Calculated properties

compound  symmetry  case  functional  substitutional energy [eV]
Pt2Pd4B  Fddd  In substituting for Pd, 1 in 16  PET-OMat-S (machine-learned potential)  -0.88